Computed values

Zr2AuGa (space group P4/mmm)
functional: r²SCAN
interband ε2 (3 eV): 12
interband ε2 (5 eV): 11

Zr2Ru5SnSi2 (space group P4/mbm)
functional: r²SCAN
interband ε2 (0.5 eV): 23
interband ε2 (0.75 eV): 13
interband ε2 (1 eV): 11
interband ε2 (1.25 eV): 14
interband ε2 (1.5 eV): 20
interband ε2 (2 eV): 22

orthorhombic Ce2Si7 (space group Cmmm)
functional: r²SCAN
interband ε2 (0.5 eV): 102
interband ε2 (0.75 eV): 70
interband ε2 (1 eV): 55
interband ε2 (1.25 eV): 52
interband ε2 (1.5 eV): 52
interband ε2 (2 eV): 37

tetragonal YSc3Ga4 (space group P4/mmm)
functional: r²SCAN
interband ε2 (0.5 eV): 10
interband ε2 (0.75 eV): 15
interband ε2 (1 eV): 27
interband ε2 (1.25 eV): 44
interband ε2 (1.5 eV): 36
interband ε2 (2 eV): 26

cubic CuAlSi (space group F-43m)
functional: r²SCAN
interband ε2 (0.5 eV): 23
interband ε2 (0.75 eV): 17
interband ε2 (1 eV): 3.8
interband ε2 (1.25 eV): 4.5
interband ε2 (1.5 eV): 6.3
interband ε2 (2 eV): 19

Zr3Ru3Ge2Si (space group P-62m)
functional: r²SCAN
interband ε2 (3 eV): 22
interband ε2 (5 eV): 10

SrCaZnSi3 (space group Fmmm)
functional: r²SCAN
interband ε2 (0.5 eV): 21
interband ε2 (0.75 eV): 19
interband ε2 (1 eV): 13
interband ε2 (1.25 eV): 12
interband ε2 (1.5 eV): 7.9
interband ε2 (2 eV): 5.3

orthorhombic Sc8Ru2Zn (space group Imm2)
functional: r²SCAN
interband ε2 (0.5 eV): 50
interband ε2 (0.75 eV): 33
interband ε2 (1 eV): 23
interband ε2 (1.25 eV): 24
interband ε2 (1.5 eV): 26
interband ε2 (2 eV): 21

Ti5Rh4Zn (space group P4/mmm)
functional: r²SCAN
interband ε2 (0.5 eV): 77
interband ε2 (0.75 eV): 40
interband ε2 (1 eV): 25
interband ε2 (1.25 eV): 23
interband ε2 (1.5 eV): 21
interband ε2 (2 eV): 14

rhombohedral Pt2Te3 (space group R-3m)
functional: r2SCAN+rVV10
interband ε2 (0.5 eV): 67
interband ε2 (0.75 eV): 59
interband ε2 (1 eV): 59
interband ε2 (1.25 eV): 44
interband ε2 (1.5 eV): 34
interband ε2 (2 eV): 28

rhombohedral Ni2RuPtAl4 (space group R-3m)
functional: r²SCAN
interband ε2 (0.5 eV): 59
interband ε2 (0.75 eV): 33
interband ε2 (1 eV): 38
interband ε2 (1.25 eV): 26
interband ε2 (1.5 eV): 17
interband ε2 (2 eV): 11

tetragonal BaAuZn2P (space group I4mm)
functional: r²SCAN
interband ε2 (3 eV): 15
interband ε2 (5 eV): 6.4

tetragonal TaNb2Al2 (space group P4/mbm)
functional: r²SCAN
interband ε2 (3 eV): 16
interband ε2 (5 eV): 11

trigonal Ti10Ge6C (space group P-31m)
functional: r²SCAN
interband ε2 (3 eV): 13
interband ε2 (5 eV): 12

tetragonal La7Bi3N2 (space group I4/mmm)
functional: r2SCAN+rVV10
interband ε2 (0.5 eV): 41
interband ε2 (0.75 eV): 31
interband ε2 (1 eV): 22
interband ε2 (1.25 eV): 13
interband ε2 (1.5 eV): 7.8
interband ε2 (2 eV): 6.4

tetragonal La4Zn3Bi8 (space group I-42m)
functional: r2SCAN+rVV10
interband ε2 (0.5 eV): 14
interband ε2 (0.75 eV): 11
interband ε2 (1 eV): 15
interband ε2 (1.25 eV): 16
interband ε2 (1.5 eV): 16
interband ε2 (2 eV): 22